First-principles data

| crystal | space group | case | functional | remark | result | experimental value |
|---|---|---|---|---|---|---|
| In4AuPd | P4/mmm, No. 123 | - | optB88-vdW | - | density of states within about 0.2 eV of the Fermi level 0.373 states/eV per atom | - |
| L12 Pd3Y | - | - | r²SCAN | - | density of states within about 0.2 eV of the Fermi level 0.407 states/eV per atom; mean Fermi velocity 5.165 10⁵ m/s; Drude plasma energy (mean over directions) 4.719 eV; resistivity times mean free path, ρλ (mean over directions) 16.75 10⁻¹⁶ Ω m² | - |
| Cu4Ni | I4/m, No. 87 | (001) biaxial strain, ε = +1.2% | HSE | - | density of states within about 0.2 eV of the Fermi level 0.291 states/eV per atom; energy relative to the unstrained cell 1.588 meV/atom; mean in-plane stress, positive in tension 1.817 GPa | - |
| Al4Sb3As | R-3m, No. 166 | at 3 GPa | HSE | - | density of states within about 0.2 eV of the Fermi level 0.344 states/eV per atom | - |
| Ta2Ti3C2N3 | P3m1 | on the lattice of Ta2Mo3C2N3 | AM05 | - | density of states within about 0.2 eV of the Fermi level 0.813 states/eV per atom; spin polarisation near the Fermi level 1.07 %; largest spin moment on one atom 0.338 μB | - |
| CuF | I4/mmm | - | r²SCAN+rVV10 | - | density of states within about 0.2 eV of the Fermi level 0.460 states/eV per atom; mean Fermi velocity 1.980 10⁵ m/s; spin polarisation near the Fermi level -59.27 %; largest spin moment on one atom 0.073 μB | - |
| SnPtCa2 | P4/mmm, No. 123 | - | r²SCAN | doubtful | density of states within about 0.2 eV of the Fermi level 0.308 states/eV per atom; mean Fermi velocity 8.963 10⁵ m/s | - |
| CuCoLa2C | P4/mmm, No. 123 | - | optB88-vdW | - | density of states within about 0.2 eV of the Fermi level 0.576 states/eV per atom | - |
| PbZnAsSb | Cc, No. 9 | fixed ZnSnAsSb cell | BEEF-vdW | - | density of states within about 0.2 eV of the Fermi level 0.078 states/eV per atom | - |
| RuMgAs | P-62m, No. 189 | - | HSE | - | density of states within about 0.2 eV of the Fermi level 0.242 states/eV per atom | - |
| VTiGe | I4/mmm, No. 139 | - | WC | - | density of states within about 0.2 eV of the Fermi level 0.583 states/eV per atom | - |
| Ta2In | I4/mmm | on the lattice of V2In | r²SCAN | - | density of states within about 0.2 eV of the Fermi level 0.561 states/eV per atom; mean Fermi velocity 4.637 10⁵ m/s | - |
| PdTa | P4/nmm, No. 129 | uniaxial strain ∥ [100]: +1.6%, transverse dimensions constant | r²SCAN | - | density of states within about 0.2 eV of the Fermi level 0.514 states/eV per atom; mean Fermi velocity 4.702 10⁵ m/s; energy relative to the unstrained cell 3.591 meV/atom; uniaxial stress, positive in tension 4.348 GPa | - |
| Au2Pt | C2/m, No. 12 | - | vdW-DF3-opt1 | - | density of states within about 0.2 eV of the Fermi level 0.511 states/eV per atom | - |
| Ga3AgBa | I4mm, No. 107 | - | r²SCAN | - | density of states within about 0.2 eV of the Fermi level 0.399 states/eV per atom | - |
| Ga3Rh4Ge | P4/mmm, No. 123 | - | HSE | - | density of states within about 0.2 eV of the Fermi level 0.224 states/eV per atom | - |
| MoTi2NbB4 | Amm2, No. 38 | - | GGA-PBEsol | - | density of states within about 0.2 eV of the Fermi level 0.310 states/eV per atom; shear modulus (Hill average) 209.6 GPa; Young's modulus (Hill average) 496.9 GPa; Poisson's ratio (Hill average) 0.185; longitudinal speed of sound in a polycrystal 9.121 km/s; transverse speed of sound in a polycrystal 5.668 km/s | - |
| Al4CuCoTa4 | Amm2, No. 38 | - | r²SCAN | - | density of states within about 0.2 eV of the Fermi level 0.462 states/eV per atom; spin polarisation near the Fermi level 11.99 %; largest spin moment on one atom 1.448 μB | - |
| Pd | Fm-3m, No. 225 | (110) biaxial strain, ε = +0.8% | HSE | - | density of states within about 0.2 eV of the Fermi level 1.515 states/eV per atom; mean Fermi velocity 3.741 10⁵ m/s; energy relative to the unstrained cell 0.940 meV/atom; mean in-plane stress, positive in tension 1.305 GPa | - |
| L12 MnNi3 | Pm-3m | -0.8% biaxial strain in the (001) plane | r²SCAN | - | density of states within about 0.2 eV of the Fermi level 0.481 states/eV per atom; mean Fermi velocity 4.680 10⁵ m/s; spin polarisation near the Fermi level -23.44 %; largest spin moment on one atom 3.605 μB; energy relative to the unstrained cell 1.195 meV/atom; mean in-plane stress, positive in tension -2.189 GPa | unstrained MnNi3 (Pm-3m): ordered moment = 3.2 μB (for Mn, ordered alloy) |
| AlNiRh2 | P4/mmm, No. 123 | - | GGA-PBEsol | - | density of states within about 0.2 eV of the Fermi level 0.947 states/eV per atom; mean Fermi velocity 2.757 10⁵ m/s; shear modulus (Hill average) 89.20 GPa; Young's modulus (Hill average) 237.3 GPa; elastic constant C11 399.9 GPa; elastic constant C12 88.40 GPa | - |
| Hf2ZrN2 | R-3m | - | rev-vdW-DF2 | - | density of states within about 0.2 eV of the Fermi level 0.381 states/eV per atom | - |
| InRh2Ti | Fm-3m, No. 225 | - | r²SCAN | - | density of states within about 0.2 eV of the Fermi level 0.858 states/eV per atom; mean Fermi velocity 2.706 10⁵ m/s | - |
| HfTi2Sb | P4/mmm, No. 123 | fixed Ti2NbSb cell | optB88-vdW | - | density of states within about 0.2 eV of the Fermi level 1.156 states/eV per atom; mean Fermi velocity 2.265 10⁵ m/s | - |
| InNb2 | I4/mmm, No. 139 | - | r²SCAN+SOC | - | density of states within about 0.2 eV of the Fermi level 0.752 states/eV per atom; mean Fermi velocity 3.673 10⁵ m/s | - |
| Lu2YMgO | P4/mmm, No. 123 | - | SCAN | - | density of states within about 0.2 eV of the Fermi level 0.491 states/eV per atom | - |
| Ti3WC4 | Pmm2, No. 25 | - | GGA-PBEsol | - | density of states within about 0.2 eV of the Fermi level 0.786 states/eV per atom | - |
| 1T-NiTe2 | - | - | r²SCAN | - | density of states within about 0.2 eV of the Fermi level 0.518 states/eV per atom; mean Fermi velocity 5.503 10⁵ m/s; Drude plasma energy (along c) 4.476 eV; resistivity times mean free path, ρλ (mean over directions) 15.46 10⁻¹⁶ Ω m²; resistivity times mean free path, ρλ (in the basal plane) 15.30 10⁻¹⁶ Ω m²; resistivity times mean free path, ρλ (along c) 15.81 10⁻¹⁶ Ω m² | - |
| InCu4Au | F-43m, No. 216 | - | GGA-PBEsol | - | density of states within about 0.2 eV of the Fermi level 0.387 states/eV per atom | - |
| Mo3W2 | R-3m, No. 166 | - | r²SCAN+SOC | - | density of states within about 0.2 eV of the Fermi level 0.477 states/eV per atom | - |
| AgCu5 | R32 | - | r²SCAN+SOC | - | density of states within about 0.2 eV of the Fermi level 0.315 states/eV per atom | - |
| AlPtRhMg | F-43m, No. 216 | - | HSEsol | - | density of states within about 0.2 eV of the Fermi level 0.309 states/eV per atom; mean Fermi velocity 6.021 10⁵ m/s | - |